Computed values

1. C3 N3 Nb2 Ti4 in Pm, +1.6% isotropic strain within the (001) plane: GGA-PBEsol density of states within about 0.4 eV of the Fermi level 0.339 states/eV per atom, energy relative to the unstrained cell 8.333 meV/atom, mean in-plane stress, positive in tension 8.367 GPa
2. ordered W0.5Mo0.5N in C2/m, uniaxial [010] strain of +0.8%: GGA-PBEsol density of states within about 0.4 eV of the Fermi level 0.442 states/eV per atom, energy relative to the unstrained cell 0.994 meV/atom, uniaxial stress, positive in tension 4.207 GPa